Task: estimate the MACE-MPA-0+D3(BJ) (machine-learned potential) result for NbTaSb$_{2}$O$_{10}$ (Pm, #6).
Answer: mean atomic volume 14 Å³ per atom

Task: estimate the DFT-PBEsol result for Si$_{2}$C$_{3}$ (I$\bar{4}$m2, #119) (uniaxial [001] strain of +1.2%).
Answer: mean atomic volume 9 Å³ per atom

Task: estimate the GFN1-xTB (tight binding) result for Ga$_{3}$AlP$_{4}$ (P$\bar{4}$3m, #215) ((001) biaxial strain, ε = -1.2%).
Answer: mean atomic volume 22 Å³ per atom

Q: What does SevenNet-l3i5 (machine-learned potential) give for Ga$_{2}$AuCuSe$_{4}$ (I$\bar{4}$, #82)?
A: The mean atomic volume is 24 Å³ per atom.